Calculated properties

Formula & Symmetry & Method & Result \\
\hline
C14H24Cl2N4O10 & P-1 & r2SCAN+rVV10 & average atomic basin volume of carbon from Bader analysis 9.5 Å^3; average atomic basin volume of hydrogen from Bader analysis 4.7 Å^3; average atomic basin volume of oxygen from Bader analysis 17.5 Å^3; average atomic basin volume of nitrogen from Bader analysis 12.4 Å^3; average atomic basin volume of chlorine from Bader analysis 5.5 Å^3 \\
monoclinic Y4Pt2Zn5 & No. 10 & r2SCAN & average atomic basin volume of yttrium from Bader analysis 16.4 Å^3; average atomic basin volume of platinum from Bader analysis 26.0 Å^3; average atomic basin volume of zinc from Bader analysis 23.1 Å^3 \\
MgTi2Si4O12 & P1 & r2SCAN+U & average atomic basin volume of magnesium from Bader analysis 5.2 Å^3; average atomic basin volume of titanium from Bader analysis 8.2 Å^3; average atomic basin volume of silicon from Bader analysis 2.8 Å^3; average atomic basin volume of oxygen from Bader analysis 15.2 Å^3 \\
orthorhombic CsGaSnTe3 & No. 63 & r2SCAN+rVV10 & average atomic basin volume of cesium from Bader analysis 39.9 Å^3; average atomic basin volume of gallium from Bader analysis 18.0 Å^3; average atomic basin volume of tin from Bader analysis 24.2 Å^3; average atomic basin volume of tellurium from Bader analysis 46.0 Å^3 \\
rhombohedral RbAtBr2 & No. 166 & r2SCAN+rVV10 & average atomic basin volume of rubidium from Bader analysis 29.0 Å^3; average atomic basin volume of astatine from Bader analysis 53.9 Å^3; average atomic basin volume of bromine from Bader analysis 42.1 Å^3 \\
cubic ZnTa4S8 & No. 216 & r2SCAN & average atomic basin volume of zinc from Bader analysis 13.2 Å^3; average atomic basin volume of tantalum from Bader analysis 12.8 Å^3; average atomic basin volume of sulfur from Bader analysis 23.1 Å^3 \\
BaCu2Si & Pmmn & r2SCAN & average atomic basin volume of barium from Bader analysis 28.8 Å^3; average atomic basin volume of copper from Bader analysis 16.3 Å^3; average atomic basin volume of silicon from Bader analysis 23.1 Å^3 \\
triclinic CsHg2VCl8 & No. 2 & r2SCAN+rVV10 & average atomic basin volume of cesium from Bader analysis 38.2 Å^3; average atomic basin volume of mercury from Bader analysis 21.2 Å^3; average atomic basin volume of vanadium from Bader analysis 9.2 Å^3; average atomic basin volume of chlorine from Bader analysis 29.8 Å^3 \\
Zr4RhPd & P4/mcc & r2SCAN & average atomic basin volume of zirconium from Bader analysis 18.6 Å^3; average atomic basin volume of rhodium from Bader analysis 22.9 Å^3; average atomic basin volume of palladium from Bader analysis 22.8 Å^3 \\
monoclinic ZrBr2Cl2 & No. 13 & r2SCAN+rVV10 & average atomic basin volume of zirconium from Bader analysis 12.4 Å^3; average atomic basin volume of bromine from Bader analysis 39.0 Å^3; average atomic basin volume of chlorine from Bader analysis 29.8 Å^3 \\
KNaHgI4 & P21/m & r2SCAN+rVV10 & average atomic basin volume of potassium from Bader analysis 23.3 Å^3; average atomic basin volume of sodium from Bader analysis 11.4 Å^3; average atomic basin volume of mercury from Bader analysis 26.7 Å^3; average atomic basin volume of iodine from Bader analysis 53.4 Å^3 \\
hexagonal Na3La5Cl18 & No. 174 & r2SCAN+rVV10 & average atomic basin volume of sodium from Bader analysis 10.0 Å^3; average atomic basin volume of lanthanum from Bader analysis 19.5 Å^3; average atomic basin volume of chlorine from Bader analysis 28.0 Å^3 \\
orthorhombic Sc2IrPdGa4 & No. 38 & r2SCAN & average atomic basin volume of scandium from Bader analysis 11.4 Å^3; average atomic basin volume of iridium from Bader analysis 24.3 Å^3; average atomic basin volume of palladium from Bader analysis 21.1 Å^3; average atomic basin volume of gallium from Bader analysis 16.4 Å^3 \\
monoclinic PbTiV2O8 & No. 9 & r2SCAN & average atomic basin volume of lead from Bader analysis 22.1 Å^3; average atomic basin volume of titanium from Bader analysis 6.8 Å^3; average atomic basin volume of vanadium from Bader analysis 7.6 Å^3; average atomic basin volume of oxygen from Bader analysis 16.1 Å^3 \\
Zr8Ag & I4/mmm & r2SCAN & average atomic basin volume of zirconium from Bader analysis 21.9 Å^3; average atomic basin volume of silver from Bader analysis 25.6 Å^3 \\
SrSm2Al2O7 & I4/mmm & r2SCAN & average atomic basin volume of strontium from Bader analysis 14.7 Å^3; average atomic basin volume of samarium from Bader analysis 14.7 Å^3; average atomic basin volume of aluminum from Bader analysis 3.1 Å^3; average atomic basin volume of oxygen from Bader analysis 12.4 Å^3 \\